HSE run on AgNaSe (P4/nmm), neutral antisite Ag on the Na sublattice, supercell size: 24 atoms finished: calculated widest gap near the Fermi level = 0.765 eV, calculated gap between filled and empty levels = 0.765 eV